Simulation summary

r²SCAN0 gives kyawthuite (BiSbO4) [#15] a ΔEf of -1.48 eV atom⁻¹.
optB88-vdW predicts that Re2C [P63/mmc] has a ΔEf of -0.06 eV atom⁻¹.